Computed values

At the r2SCAN+rVV10 level, WF6 adsorbed on Ru(0001), with a quarter layer of O in hcp hollows (2×2) (coverage 0.99 per nm², intact) (remark: not checked against measurements; partly dissociated, with a bond stretched by over 18%; a bond of the surface opens) shows an Ead (negative values indicate attraction to the surface) of -0.93 eV.
According to BEEF-vdW on rev-vdW-DF2 geometries, an ordered monolayer of the phosphonic acid C8H19O3P (R-PO(OH)2 → RPO3H* + H*, R = octyl, H* on a surface anion) on clean monoclinic WO₃(001) (molecules packed at 3.69 per nm², 2 to a cell) (remark: not checked against measurements; protons moved, so the layer isn't quite the equation's product) has an average reaction energy per adsorbate (uncoated surface and gas as reference, negative = favourable) of -1.79 eV.
At the ωB97M-V//ωB97X-D3(BJ) level, the gas-phase dissociative electron attachment e⁻ + RuCp(allyl)(CO) → RuCp(CO)⁻ + allyl (remark: not checked against measurements) shows a thermochemical onset at 0 K of 2.47 eV.
At the transition-state theory on HSE06-D3(BJ)//r2SCAN+rVV10 level, tricarbonyl(trimethylenemethane)ruthenium adsorbed on a full inhibitor layer of acetylacetone (enol) (bound by Hacac + OH* → C5H7O2* + H2O; 3.0 per nm²) on hydroxylated m-ZrO₂(-111) slab carrying 4.5 bridging OH per nm² (in-plane cell area 1.33 nm², pressure of the gas 10 Pa) (remark: not checked against measurements; with estimated vibrations) shows a log10 of the equilibrium site occupancy (fraction of sites) by the intact molecule at 250 °C, neglecting reactions of -9.7.
According to RPBE on rescaled rev-vdW-DF2 geometries, interstitial Cl in the subsurface of Al/Ni-terminated NiAl(110) (1.4 Cl atoms/nm², lowest-energy site 2.15–4.3 Å below the surface) (remark: the same calculation in rev-vdW-DF2 missed its lab check on pure metals) has a ΔE_abs = E(host + Cl) + ½ E(H₂, gas) − E(host) − E(HCl, gas) of 5.98 eV and a ΔE vs. Cl(ads) of 6.62 eV.
According to rev-vdW-DF2//r2SCAN+rVV10, a full inhibitor layer of acetic acid (bound by AcOH + OH* → C2H3O2* + H2O) on amorphous MoO3 with 4.1 OH per nm² (a model of molybdenum's native oxide) (1.46 nm² cell, 4.1 molecules per nm²) (remark: r2SCAN+rVV10 missed its lab check on layers' densities and losses; one patch of a glass that a learned potential made; the full layer is unfavourable at 200 °C and 100 Pa) has a mean reaction energy, ΔE_rxn, per molecule of 0.20 eV and a reaction energy of putting back the most weakly held molecule of 0.58 eV.
At the r2SCAN-D4/SMD//B3LYP-D4 level, the splitting of the Ge-Ge bond by aqueous F⁻ in the Ge(GeH₃)₂F-GeH₃ cluster representing germanium (associative attack at 1 molar etchant, with 3 more water molecules included explicitly) (remark: this method missed its lab check; the change with temperature is unreliable; ωB97M-V's barriers for Ge and SiGe are far above those from measured etch rates) shows a log₁₀(k_TST/s⁻¹) per bond (80 °C, [etchant] = 1 M) of -6.3.
According to PBE0-D3(BJ)//ωB97X-D3(BJ), gaseous SbH2I (name: dihydridoiodoantimony) (remark: not checked against measurements; probably a little low, as the bonds to iodine come out too short) has a vertical electron affinity of 0.42 eV and a vertical photodetachment energy of the anion of 2.01 eV.
According to CCSD(T)//PBE0-D3(BJ), the gas-phase reaction BH2(SiH3) → BH + SiH4 (remark: not checked against measurements) has a reaction enthalpy change, ΔH_rxn (298 K) of 304.1 kJ mol⁻¹.
At the CCSD(T)//ωB97X-D3(BJ) level, gaseous WO2S (name: dioxosulfidotungsten) (remark: not checked against measurements) shows a vertical ionization energy of 9.85 eV, an IE_ad of 9.61 eV, a vertical electron affinity of 3.25 eV, an electron affinity (adiabatic) of 3.56 eV and a vertical photodetachment energy of the anion of 4.05 eV.
According to PBE0-D3(BJ), the gas-phase reaction SnF4(NCMe) → SnF4 + MeCN (NCMe: acetonitrile) (remark: not checked against measurements) has a BDE at 298 K of 70.2 kJ mol⁻¹ and a reaction entropy ΔSr (298 K, 1 bar) of 130 J/(mol K).
At the r2SCAN+rVV10 level, the reaction Zr* + 4 F* + 4 SiCl4(g) → Zr vacancy + ZrCl4(g) + 4 SiFCl3(g) at a top Zr atom (originally bonded to 6 F) on (100) surface of β-ZrF₄ (periodic surface cell, 1.54 nm² in area) (remark: this method missed its lab check on which materials etch) shows a total reaction energy per atom removed of 2.06 eV.